Within PBE, HfZrTi₂Si₈ (space group #38) (remark: doubtful: it includes the strain energy of another functional's geometry) is found to have a formation energy per atom of -0.58 eV atom⁻¹.